Simulation summary

With PBEsol, we obtain for PbSiO4 (I-4, no. 82) a volume of 18.1 Å³ per atom. With PBEsol, we obtain for HfTaNi6 (P-6m2, no. 187) (+1% biaxial strain in the (11-20) plane) a density of states within about 0.2 eV of the Fermi level of 0.465 states/eV per atom, an energy relative to the unstrained cell of 2.893 meV/atom and a mean in-plane stress, positive in tension of 3.988 GPa. With r2SCAN, we obtain for Zr3GeO8 (Cmmm, no. 65) a shear modulus (Hill average) of 107.5 GPa, a Young's modulus (Hill average) of 277.9 GPa, a Poisson's ratio (Hill average) of 0.293, a longitudinal speed of sound in a polycrystal of 8.184 km/s and a transverse speed of sound in a polycrystal of 4.429 km/s. With r2SCAN, we obtain for SnGe2Si5 (P3m1, no. 156) a volume of 22.3 Å³ per atom. With PBEsol, we obtain for LiCaHGeO4 (P2_1, no. 4) a hole mass (harmonic mean over directions) of 1.775 m_e. With PBEsol, we obtain for YScGaN3 (P3m1, no. 156) an elastic Debye temperature of 558.3 K. Calculations on Ti2SiN4 (Cc) with PET-OMat-S (machine-learned potential) (remark: doubtful: it relaxed to a cell whose proportions differ from the given one's by over 8%) yield a volume of 11.8 Å³ per atom. With PBE, we obtain for Ti2NbVO8 (Cmm2, no. 35) (+2.4% uniaxial strain along [010]) a largest spin moment on one atom of 1.264 μB, an energy relative to the unstrained cell of 5.168 meV/atom and a uniaxial stress, positive in tension of 6.220 GPa. With MS2, we obtain for Au3Ag2Cu2Sn2 (P3m1, no. 156) a density of states within about 0.2 eV of the Fermi level of 0.254 states/eV per atom. With PBE, we obtain for zinc blende BP (F-43m, no. 216) a hole mass (harmonic mean over directions) of 0.281 m_e. Calculations on CsCl-type CoAl (+1% uniaxial strain along [111]) with RPBE yield a density of states within about 0.2 eV of the Fermi level of 0.469 states/eV per atom, a mean Fermi velocity of 2.929 10⁵ m/s, an energy relative to the unstrained cell of 1.198 meV/atom and a uniaxial stress, positive in tension of 3.094 GPa. Calculations on a freestanding sheet of Ba2SnGeTe4 with vdW-DF-cx yield a mean electron effective mass of 0.30 electron masses. Calculations on Pd2InP (Pmn2_1, no. 31) with PBEsol yield a formation energy of -0.49 eV per atom. Calculations on SnO (Cmc2_1, no. 36) with PBE+D3(BJ) yield a formation energy of -1.24 eV per atom. As measured, SnO (P4/nmm) has a formation enthalpy of -285.8 kJ/mol, or -1.481 eV/atom (298 K). With PBEsol, we obtain for Cd2Mn2SeTe3 (Cm, no. 8) a lattice constant a of 14.55 Å, a lattice constant b of 4.441 Å, a lattice constant c of 7.677 Å, a density of 5.417 g/cm³, a mean distance to the nearest neighbour of 2.627 Å and a β of the conventional cell of 100.3 °. Calculations on W3GeSi5 (Cm, no. 8) (-1.5% uniaxial strain along [010]) with PBE (remark: doubtful) yield a density of states within about 0.2 eV of the Fermi level of 0.103 states/eV per atom.